First-principles data

formula & symmetry & case & method & result \\
\hline
Al3In3Ga2P2As6 & Cm & - & PET-MAD-S 1.6+D3(BJ) (machine-learned potential) & volume per atom 23.8 Å³ per atom \\
In2GaAlTe4 & C2 & - & PET-OMat-S (machine-learned potential) & volume per atom 34.9 Å³ per atom \\
NiAuIn2 & P-3m1 & (11-20) surface, 8.3 Å film & MS0 & vacuum work function 4.28 eV \\
PtPdZn$_{4}$ & C2/m, No. 12 & - & HISS & calculated band gap 0.00 eV \\
Ga$_{5}$Al$_{3}$N$_{7}$P & P3m1, No. 156 & In$_\text{Ga}$ (site 3 of 5), 1/15 substitution & SOGGA & substitution energy E$_{sub}$ 1.37 eV \\
Y5MoWS12 & C2 & - & DFT (PBEsol) & calculated band gap 0.00 eV \\
ScBiO$_{3}$(100) slab & Pnma, No. 62 & 8.8 Å thick film & DFT (r2SCAN) & EA 3.16 eV \\
TiMnGaC & P$\bar{6}$m2, No. 187 & Vac$_\text{Ti}$ (q = 0), supercell of 32 atoms & hybrid DFT (HSE06) & density of states N(E) averaged over approximately E$_{F}$ ± 0.4 eV 0.327 states/eV per atom; degree of spin polarisation around E$_{F}$ 31.21 %; cell spin magnetic moment 20 μ_B; maximum spin magnetic moment on a single atom 3.042 μ_B \\